First-principles data

Pd2Ta2W (I4/mmm) by the learned potential PET-MAD, at its own relaxed structure and not DFT's → volume by a learned potential 16.25 Å³ per atom, formation energy by a learned potential -0.278 eV per atom, energy above rivals by a learned potential 26 meV per atom